Calculated properties

| formula | space group | system | method | surface energy [J/m2] |
|---|---|---|---|---|
| MgLaGa2Al(100) slab | I-4m2, tetragonal | slab thickness = 4.3 Å | MACE-MPA-0 (machine-learned potential) | 0.91 |